| Crystal | Space group | Case | Theory | Remark | Result |
|---|---|---|---|---|---|
| CdI2-type SiS2 | P-3m1 | Au substituting for Si, 1 in 9 | vdW-DF2 | - | energy of substitution 2.09 eV |
| tetragonal Cs₂Ag₂TiS₄ | P4₂/mcm | Sb at the Ti position (Sb_Ti), 1/4 substitution | BLYP | doubtful: it includes the strain energy of another functional's geometry | energy of substitution 5.21 eV |
| rhombohedral In₃Ga₄P₅As₂ | R3m | Si at the Ga position (Si_Ga) (site 3 of 4), 1/12 substitution | HSE06 | doubtful | total magnetization of the cell 0.500 Bohr magnetons; maximum atom-resolved spin moment 0.022 Bohr magnetons |
| CaPtSi | Pnma | (010) surface, 4.3 Å film | r2SCAN | - | mean NN distance 2.530 Å; film thickness measured between the outermost atomic centers 2.760 Å; shortest interatomic contact 2.311 Å |